Calculated properties

r2SCAN+D3(BJ) gives rhombohedral InGaTe3 (space group R3m, rhombohedral) a lattice constant a of 4.161 Å, a lattice constant c of 28.54 Å, a density of 6.604 g/cm³ and a mean distance to the nearest neighbour of 2.853 Å.